According to rev-vdW-DF2, Ta(N(CH3)2)5(NH2) adsorbed on N-terminated ε-TaN(10-11) (remark: some starts fell apart, so it may be short-lived) has a minimum bond length from adsorbed-species tantalum to surface nitrogen of 2.48 Å, a d_min(Ta_ads-Ta_surf) of 3.26 Å, a minimum bond length from adsorbed-species nitrogen to surface tantalum of 2.24 Å, a minimum bond length from adsorbed-species hydrogen to surface tantalum of 2.24 Å, a largest Ta-N bond length inside the adsorbate of 2.50 Å and a largest C-N bond length inside the adsorbate of 1.48 Å.